Calculated properties

Compound & Symmetry & Theory & Result \\
\hline
Li3In3Sn5 & P63mc, hexagonal & r²SCAN+rVV10 & volume 26.5 Å³ per atom \\
YAlO3 perovskite & - & diffusion Monte Carlo on cohesion (with LDA's fixed nodes, against r²SCAN) & correction by diffusion Monte Carlo to the cohesive energy 0.08 eV per atom \\